| Compound | Symmetry | System | Method | Result |
|---|---|---|---|---|
| β-Ga2O3 | C2/m | nearest-neighbor H_i–S_O pair | HSE06 hybrid DFT | association energy for S_O^{+2} + H_i^{+1} -> (S_O–H_i)^{+3} (energy cost of separating the pair) -0.52 eV; association energy for S_O^{0} + H_i^{+1} -> (S_O–H_i)^{+1} (energy cost of separating the pair) 0.00 eV |
| ErBi2O4Br | P4/mmm | (102) facet, top layer O, then O and Bi | r2SCAN meta-GGA | outward displacement of the outermost O atoms relative to the slab centre -0.27 angstrom |